Computed values

r2SCAN meta-GGA run on boron arsenide (BAs) (F-43m), slip by 1/2[1-10] on the (110) plane finished: slip vector length = 3.383 Å
r2SCAN meta-GGA run on BN (F-43m), slip by 1/6[11-2] on (111), in the glide set, with 10×10²⁰ free holes per cm³ finished: slip vector length = 1.474 Å
r2SCAN meta-GGA run on beryllium telluride (BeTe) (F-43m), slip by 1/2[1-10] on the (111) plane, slip between the closely spaced atomic planes (glide set) finished: slip vector length = 4.001 Å
r2SCAN meta-GGA run on lead (Pb) (Fm-3m), slip by 1/6[11-2] on the (111) plane, next to a pre-existing ISF, as in twin formation finished: slip vector length = 2.039 Å
r2SCAN meta-GGA run on TiC (Fm-3m), slip by 1/2[1-10] on (111) finished: slip vector length = 3.060 Å
r2SCAN meta-GGA run on gallium phosphide (GaP) (P63mc), slip by 1/3[1-100] on the (0001) plane, slip between the closely spaced atomic planes (glide set) finished: slip vector length = 2.218 Å
r2SCAN meta-GGA run on titanium (Ti) (P63/mmc), slip by 1/3[1-100] on the (0001) plane, biaxially stretched by 2% in the plane finished: slip vector length = 1.729 Å
r2SCAN meta-GGA run on aluminum phosphide (AlP) (F-43m), slip by 1/2[1-10] on the (110) plane finished: slip vector length = 3.874 Å
r2SCAN meta-GGA run on aluminum arsenide (AlAs) (F-43m), slip by 1/6[11-2] on the (111) plane, glide set, free-electron concentration of 2×10²⁰ cm⁻³ finished: slip vector length = 2.318 Å
r2SCAN meta-GGA run on silicon (Si) (Fd-3m), slip by 1/2[1-10] on the (111) plane, shuffle plane, 2% in-plane biaxial tension finished: slip vector length = 3.927 Å
r2SCAN meta-GGA run on silicon carbide (SiC) (F-43m), slip by 1/2[110] on the (001) plane, slip between atomic layers separated by 1.09 Å finished: slip vector length = 3.080 Å
r2SCAN meta-GGA run on indium nitride (InN) (P63mc), slip by 1/3[1-100] on the (0001) plane, glide-set plane, stretched 3% along the slip-plane normal, with the work term of that constant normal stress included in the energy finished: slip vector length = 2.048 Å
r2SCAN meta-GGA run on platinum silicide (PtSi) (Pnma), glide by [100] on the (010) slip plane, glide-plane interlayer distance 1.80 Å, b the shortest and c the longest cell axis finished: slip vector length = 5.617 Å